Calculated properties

1. pristine β-Ga2O3(010), surface Ga atom (bonded to 4 O; 0.3 Å below the adsorbate-free surface's top heavy atom) beside intact adsorbed hexafluoroacetylacetone (enol), coverage 0.73 per nm²: r2SCAN ΔSCF on r2SCAN+rVV10 geometries (remark: its lab check passed, but had no case like this; the surface is metastable, as it has a lower form; its calibration, in a metal, may not carry over; at best metastable, as a reacted form is lower; a bond of the surface opens) core-level Ga 2p3/2 binding energy (from the vacuum level of the adsorbate-free surface, calibrated to one measured line) 1123.54 eV